Calculated properties

TiTa₄Fe₆Sb₅ in R3m, No. 160 by r²SCAN -> density 10.85 g/cm³, E_hull (compound itself excluded from the hull) 72 meV atom⁻¹, cohesive energy 4.97 eV per atom
In3Se2S2 in C2/m, (10-1) surface by r²SCAN -> surface energy per unit area 0.3 J m-2
PaNiC₂ in P4/nmm, No. 129 by r²SCAN, quasi-harmonic to first order -> r²SCAN orientation-averaged coefficient of linear thermal expansion at 300 K 7.8 ppm/K, linear thermal expansivity α averaged from 300 K to 1000 K using the r2SCAN meta-GGA 8.8 ppm/K, r2SCAN Grüneisen parameter γ at 300 K 1.94, αV BT (300 K, r²SCAN) 5.48 MPa/K
B₂OS₂ in P-3m1, No. 164, temperature: 300 by HSE06+D3 -> HSE06 κph(300 K) along the crystallographic c axis from the Peierls–Boltzmann equation 6.95 W m-1 K-1
MgNi₂Ge in Fm-3m, No. 225 by GGA-PBEsol -> shear modulus 46 GPa, Young's modulus 124 GPa
InSbTe in P-3m1, No. 164 by r²SCAN+rVV10 -> computed band gap 0.0 eV
Zn2SiO4 in I-42d, temperature: 300 by r²SCAN -> κL along c at 300 K (r2SCAN-BTE) 10.93 W m-1 K-1, ratio of lattice thermal conductivity to coefficient of linear thermal expansion at 300 K (r2SCAN) 4.61 MW/m
Pb₆Lu₂O₉ in Cccm, No. 66 by r²SCAN -> formation energy from the elements -2.0 eV per atom
HgBe₂Te₃ in Imm2, No. 44 by r²SCAN -> shear modulus 29 GPa, Young's modulus 74 GPa
KCaCu₂Sb₂ in P-3m1, No. 164 by r²SCAN+rVV10 -> net magnetic moment μ 0.0 Bohr magnetons per atom
Na₃Li₂Cu₃Ti₄O₁₂ in C2/m, No. 12 by r²SCAN+U -> ε_inf 4.89, lowest optical phonon frequency at Γ 51 cm-1, highest Γ-point phonon frequency including LO–TO splitting 778 cm-1, ω_min of the polar optical modes 51 cm-1
In6S7 in P21/m by strained cells' levels (r²SCAN, without spin-orbit coupling) -> deformation potential E_def of the valence band 4.2 eV